Compound; Symmetry; Theory; Remark; Result
Ga2CaS4; I4/m; HSE; doubtful; mh* (harmonic average over directions) 0.807 m_e
Pb2Cs4Cl4IBr3; Amm2; r²SCAN; -; "mh* (harmonic average over directions) 0.445 m_e; median ħω of optical transitions 7.518 eV"